Computed values

Compound	Space group	System	Theory	Remark	Result	measured
CuAgC4N6	Amm2	2:2 superlattice	HSE06+D3	doubtful: two programs disagree under rev-vdW-DF2	mean atomic volume 15 Å3/atom	-
MnCuCo4Sn2	P4/mmm	1:1 superlattice	BLYP	-	magnetization M 0.5 μB per atom	-
TlRbLi2TeSe	P4mm	1:1 superlattice	r²SCAN-L	-	computed VBM–CBM gap 1.6 eV	-
ordered Hf0.5Ti0.5Br3	P-31m	-	LDA	doubtful: the k-mesh, or the interpolation on it, may be too coarse	magnetization M 0.1 μB per atom	-
Hf2IrPdSi2	P21/c	2 + 2 superlattice	r2SCAN	-	crystallographic density D_x 12.44 g/cm³; nearest-neighbor distance averaged over all atoms 2.544 Å; lattice constant a 7.750 Å; b-axis lattice constant 7.510 Å; lattice parameter c 6.529 Å; β angle of the conventional unit cell 90.04 deg	-
PdAl	Pnma	-	HSE06	-	formation enthalpy -1.0 eV per atom	PdAl (phase not stated): formation enthalpy -180 kJ/mol
Hf4AgHgN2	P-3m1	2:2 superlattice	HSE12+SOC	-	electronic DOS in a window of about ±0.4 eV centered on the Fermi energy 0.285 states/eV per atom	-
Ga6N3P2As	Pm	-	MS-PBEl	-	electronic DOS in a window of about ±0.4 eV centered on the Fermi energy 0.027 states/eV per atom	-